Calculated properties

When the (110) surface of ordered InAs0.5Sb0.5 [Pmc21, orthorhombic] (7.7-Å-thick slab) is calculated with HSE06, the electron affinity is 3.76 eV.
We ran SCAN on a neutral As-on-Ga antisite (site 2 of 5) in InGa5As4Sb2 [P3m1] (36-atom cell) (remark: doubtful) and found that its net spin moment of the cell is 0.352 μB and its largest spin moment on one atom is 0.095 μB.
We ran r2SCAN+D4 on Br at the Se position (Br_Se) (site 2 of 4) in ordered In0.5Ga0.5Se [P-6m2, hexagonal] (sublattice concentration 1/24) and found that its calculated gap between filled and empty levels is 0.000 eV.
We ran r2SCAN+rVV10 on V3RuRh4 [Amm2] (remark: doubtful: the cells may be in different spin or electronic states, so their differences needn't come from the stated change) and found that its density of states within about 0.4 eV of the Fermi level is 0.963 states/eV per atom.
When Ta at the Nb position (Ta_Nb) in Zr3NbN4 [R-3m, rhombohedral] (sublattice concentration 1/4) is calculated with r2SCAN+SOC, the substitution energy is 0.14 eV.
When a neutral Ta-on-Nb antisite defect (Ta_Nb) (site 1 of 2) in TiTa3Nb2C3 [P3m1, trigonal] (relative to the pure elements, supercell of 36 atoms) is calculated with r2SCAN, the formation energy is -0.17 eV.
We ran PBEsol on Co2PtNi2 [R-3m] and found that its net magnetic moment is 1.00 μB/atom.
When In at the Cd position (In_Cd) (site 4 of 4) in Cd2ZnS2Te [P3m1, trigonal] (dopant: In, 25%) is calculated with PBEsol, the calculated gap between filled and empty levels is 0.000 eV.
When the (010) surface of ordered Hg0.2Zn0.8S0.6Te0.4 [Cm, monoclinic] (4.1-Å-thick slab) is calculated with HSE06, the calculated smallest direct gap is 3.163 eV.
When Ru at the Fe position (Ru_Fe) in MnFe2Ni2 [R-3m, rhombohedral] (sublattice concentration 1/14) is calculated with r2SCAN, the density of states within about 0.4 eV of the Fermi level is 0.743 states/eV per atom, the spin polarisation near the Fermi level is -55.85 % and the largest spin moment on one atom is 3.693 μB.
We ran PET-OMAD-S (machine-learned potential) on Mg2Zn2SnHg3Te8 [C2, monoclinic] and found that its formation energy is -0.33 eV/atom.
When the (0001) surface of PtAu8Ag6 [R-3, rhombohedral] (11.6-Å-thick slab) is calculated with PET-OMAD-S (machine-learned potential), the surface energy is 1.03 J/m2.
When Cr substituting for Al in delafossite AgAlO2 [R-3m] (1 in 16) is calculated with HSE06 (remark: doubtful: it includes the strain energy of another functional's geometry), the substitution energy is 1.89 eV.
We ran HISS on ordered Sr0.5Ca0.5MgCoGa2 [P4/mmm, tetragonal] and found that its calculated band gap is 0.00 eV.
We ran HSE06 on the (010) surface of PtNi3Si4 [P21/m, monoclinic] (8.5-Å-thick slab) (remark: doubtful: it includes the strain energy of another functional's geometry) and found that its surface energy is 1.83 J/m2.
When Zr2CoPt [Pmc21, orthorhombic] is calculated with HSE03, the volume is 17.5 Å³/atom.
When SnGe3Si3 [Cm] is calculated with r2SCAN, the calculated gap between filled and empty levels is 0.023 eV.
When Ti4Ta2CoNi [P4/mmm, tetragonal] is calculated with r2SCAN, the lattice constant a is 3.006 Å, the lattice constant c is 6.786 Å, the density is 9.085 g/cm³, the mean distance to the nearest neighbour is 2.659 Å, the mean distance from Ni to its 8 nearest neighbours is 2.592 Å and the mean distance from Co to its 8 nearest neighbours is 2.592 Å.
We ran PBEsol on the (11-20) surface of SrCoAsO6 [P312, trigonal] (7.3-Å-thick slab) and found that its largest spin moment on one atom is 1.109 μB.
When a neutral Se vacancy (site 6 of 7) in Cd4Zn4Se7Te [P3m1] (48-atom cell, from the pure elements) is calculated with GAM (remark: doubtful: it includes the strain energy of another functional's geometry), the formation energy is 2.70 eV.
We ran CAM-B3LYP on Sr3RhC3P2N [Pm, monoclinic] and found that its volume is 22.2 Å³/atom.
We ran r2SCAN+D3(BJ)-ATM on the (11-20) surface of NaLiCuF6 [P312, trigonal] (5.0-Å-thick slab) and found that its largest spin moment on one atom is 0.545 μB.
When ZnGeO3 [Pnma] is calculated with HSE12s, the calculated band gap is 4.51 eV.
When the (0001) surface of MgPd6Ga8 [R-3, rhombohedral] (10.3-Å-thick slab) is calculated with PBEsol, the calculated band gap is 0.00 eV.
When N at the O position (N_O) (site 1 of 2) in MgBi2O6 [P42/mnm, tetragonal] (sublattice concentration 1/24) is calculated with SevenNet-l3i5 (machine-learned potential), the substitution energy is 4.37 eV.
When In at the Zn position (In_Zn) in ordered Cd0.25Hg0.5Zn0.25Te [P-42m, tetragonal] (sublattice concentration 1/4) is calculated with PBEsol (remark: doubtful), the substitution energy is 0.39 eV.
When ordered Zn0.5Hg0.5Se [Cm, monoclinic] is calculated with r2SCAN, the hole mass (harmonic mean over directions) is 0.109 m_e.
When Si at the Al position (Si_Al) in Ag2AlTeSe4 [P1, triclinic] (sublattice concentration 1/4) is calculated with LDA (remark: doubtful: it includes the strain energy of another functional's geometry), the substitution energy is 0.82 eV.
When Ag at the Mo position (Ag_Mo) in D019 MoIr3 (sublattice concentration 1/6) is calculated with OFR2, the density of states within about 0.4 eV of the Fermi level is 0.633 states/eV per atom.
When the (110) surface of NiNbO4 [I41md] (9.3 Å film) is calculated with HISS, the largest spin moment on one atom is 1.034 μB.
We ran PBEsol on a neutral missing Br atom (V_Br) in Rb2PdI2Br4 [I4/mmm, tetragonal] (supercell size: 36 atoms) and found that its net spin moment of the cell is 1 μB and its largest spin moment on one atom is 0.373 μB.
When the (100) surface of CdSn4Se5 [I4/m, tetragonal] (4.7-Å-thick slab) is calculated with r2SCAN, the mean distance to the nearest neighbour is 2.696 Å, the distance between the film's outermost nuclei is 3.723 Å and the shortest distance between two atoms is 2.676 Å.